Within rVV10, substitutional molybdenum on the tungsten site (Mo_W) (site 2 of 3) in W3NbSe4Te4 (space group P3m1) (1 of 9 replaced) is found to have a density of electronic states g(E) within roughly 0.4 eV on either side of the Fermi level of 0.290 states/eV per atom.

Within r2SCAN meta-GGA, neutral antisite gallium on the germanium sublattice (Ga_Ge) (site 5 of 5) in titanium gallium germanide (Ti4GaGe7) (space group C2) (48 atoms per supercell) is found to have a density of electronic states g(E) within roughly 0.4 eV on either side of the Fermi level of 0.288 states/eV per atom.

lanthanum palladium gallium nitride (LaPdGaN) (space group P4/nmm) was studied in r2SCAN meta-GGA, where its density of electronic states g(E) within roughly 0.4 eV on either side of the Fermi level equals 0.328 states/eV per atom.

Within r2SCAN+SOC, a neutral Ag-on-Sn antisite in AgSnBi (space group R-3m) (24-atom cell) is found to have a density of electronic states g(E) within roughly 0.4 eV on either side of the Fermi level of 0.229 states/eV per atom.

Within BEEF-vdW, Sn substituting for Sb in YbCuSb (space group Cmc21) (1 in 8) is found to have a density of electronic states g(E) within roughly 0.4 eV on either side of the Fermi level of 0.154 states/eV per atom.

Within HSE12s, Hf2Ti3C2N3 (space group R-3m) is found to have a density of electronic states g(E) within roughly 0.4 eV on either side of the Fermi level of 0.252 states/eV per atom.

Substitutional iron (Fe_Ru) in Ru (1 of 36 replaced) was studied in BLYP, where its density of electronic states g(E) within roughly 0.4 eV on either side of the Fermi level equals 0.829 states/eV per atom, its electron spin polarization in an energy window around EF equals -0.03 %, its net spin magnetization integrated over the cell equals 1.668 μB and its max. atomic spin moment ms equals 1.956 μB.

Neutral antisite palladium on the lanthanum sublattice (Pd_La) (8-fold site) in lanthanum palladium germanide (La2PdGe2) (space group C2/m) (30 atoms per supercell) was studied in HSE06 hybrid DFT, where its density of electronic states g(E) within roughly 0.4 eV on either side of the Fermi level equals 0.382 states/eV per atom.